Computed values

the reaction CH3CH2I* → CH3CHI* + H* on Ir(111) precovered with 7.8 Cl per nm² (1.03 nm² cell) was studied in optB88-vdW//rev-vdW-DF2 (remark: not checked against measurements; the search may have missed a lower arrangement of the layer), where its ΔE_rxn (species adsorbed separately) equals 0.78 eV. loss of SiH3 from adsorbed Si3H8, giving SiH3SiH2* and SiH3*, on Si-terminated NbSi2(10-12) already carrying 7.8 CH3O per nm² (supercell area of 1.53 nm²) was studied in optB88-vdW//rev-vdW-DF2 (remark: not checked against measurements; the surface itself rearranges; an adsorbed state may be short-lived; it may split as it lands; the layer rearranges into a higher form than its reference, and a lower one may exist), where its ΔE_rxn (species adsorbed separately) equals 1.14 eV. The reaction H* + H* → H2(g) (recombinative desorption) at two top atoms that face each other across a trough (Si-H and Ge-H) on Si(110) surface covered with adsorbed hydrogen (1.25 nm² supercell) was studied in rev-vdW-DF2//r2SCAN+rVV10 (remark: not checked against measurements), where its ΔE_rxn (separated products) equals 1.91 eV, its E_rxn, adsorbed final state, no desorption equals 1.88 eV and its energy of desorption of the gaseous product equals 0.03 eV. Within optB88-vdW//rev-vdW-DF2, the reaction Al(N(CH3)2)I* → Al(N(CH3)2)* + I* on Al-terminated D023-ZrAl3(110) (remark: this method puts whole depositions too far uphill) is found to have a ΔE_rxn (species adsorbed separately) of 0.36 eV. The reaction Si-O + HCl → Si-Cl + H-O of one molecule with one Si-O bond in Si4O5N2 in non-crystalline form (lowest located in a site search for this bond type) was studied in PBE0-D3(BJ) on r2SCAN+rVV10 geometries (remark: the same calculation in r2SCAN+rVV10 missed its lab check on reaction energies; a learned potential made the glass), where its ΔrE relative to the infinitely separated molecule and glass, negative if exoergic equals -0.51 eV. Within rev-vdW-DF2 on r2SCAN+rVV10 geometries, the reaction P-O + H2S → P-SH + H-O of one molecule with one P-O bond in BPSG (Si28B6P4O75 model, Si:B:P = 14:3:2) (one representative 1.59 Å P–O bond in a 129° P–O–Si linkage, with 4 O ligands on the attacked P and 1 P and 1 Si on the leaving O) (remark: the same calculation in r2SCAN+rVV10 missed its lab check on reaction energies; the glass is a bond-switching model) is found to have a ΔrE relative to the infinitely separated molecule and glass, negative if exoergic of 0.55 eV. Within HSE06-D3(BJ)//r2SCAN+rVV10, the reaction H* + H* → H2(g) (recombinative desorption) at two bonded surface atoms (In-H and As-H) on otherwise adsorbate-free GaAs(110) surface (1.35 nm² supercell) (remark: not checked against measurements) is found to have a ΔE_rxn (separated products) of 0.04 eV, an E_rxn, adsorbed final state, no desorption of -0.08 eV and an energy of desorption of the gaseous product of 0.12 eV. conversion of the ring species cyclo[C(CHC)CH(O)CHCHCH]* to cyclo[C(CHC)CH(O)CHCCH]* with release of H* onto Rh(100) was studied in rev-vdW-DF2 (remark: not checked against measurements), where its ΔE_rxn (species adsorbed separately) equals 0.51 eV. Within r2SCAN+rVV10, the reaction 2 Sb (top layer) → Sb2(g) + a dimer vacancy (desorption of a group V dimer) at the two atoms of one dimer (bare Sb and bare Sb) on GaAs(001)-β2(2×4), clean (dimer in the top layer, surface cell of 2.55 nm²) (remark: not checked against measurements) is found to have a ΔE_rxn (separated products) of 3.87 eV. Si2H6* → 2 SiH3* on O-precovered Ru(10-15) (8.9 O/nm²) (supercell area of 1.35 nm²) was studied in r2SCAN+rVV10//rev-vdW-DF2 (remark: not checked against measurements; it may split as it lands; the layer rearranges into a higher form than its reference, and a lower one may exist; the search may have missed a lower arrangement of the layer), where its ΔE_rxn (species adsorbed separately) equals -3.17 eV. Within RPBE//rev-vdW-DF2, the reaction Cu(Cp)* + O* → Cu(cyclo[CCHCHCHCH])* + OH* on Cu(111) (remark: this method puts whole depositions too far uphill; an adsorbate's ring lies on the surface, and has nearly left its metal) is found to have a ΔE_rxn (species adsorbed separately) of 0.86 eV. the elementary step Al(CH2CHCH2)Cl2* + * → Al(CH2CHCH2)Cl* + Cl* on NiAl(100) with Al termination was studied in r2SCAN+rVV10//rev-vdW-DF2 (remark: this method puts whole depositions too far uphill), where its ΔE_rxn (species adsorbed separately) equals -0.13 eV. Within optB88-vdW//rev-vdW-DF2, the decomposition of surface-bound HCOOH to surface-bound CHOH and O on Mo(110) with 2.9 coadsorbed (CH3)3CN per nm² (supercell area of 1.75 nm²) (remark: not checked against measurements) is found to have a ΔE_rxn (species adsorbed separately) of -1.44 eV. the reaction Hf(CH3O)(MeCp)2(CH2)* → Hf(CH3O)(MeCp)2* + CH2* on Hf/N-terminated HfN(100) was studied in rev-vdW-DF2 (remark: this method puts whole depositions too far uphill), where its ΔE_rxn (species adsorbed separately) equals 0.49 eV. the reaction Ti(CH3CH(CH3)O)4* → Ti(CH3CH(CH3)O)3* + CH3CH(CH3)O* on Si-terminated C54-TiSi2(111) was studied in r2SCAN+rVV10//rev-vdW-DF2 (remark: this method puts whole depositions too far uphill), where its ΔE_rxn (species adsorbed separately) equals -0.01 eV. Within rev-vdW-DF2//r2SCAN+rVV10, the reaction O-H* + GaMe2(OiPr) → O-GaMe(OiPr)* + CH4 (first ligand exchange) on hydroxylated β-Ga2O3(010) with a terminal-OH coverage of 5.8 per nm² and a bridging-OH coverage of 5.8 per nm² (1.37 nm² supercell) (remark: not checked against measurements; a surface atom is also pulled from its site; other bonds change too) is found to have an energy of the separated products relative to the separated reactants of -2.09 eV and an energy of desorption of the gaseous product of 0.11 eV.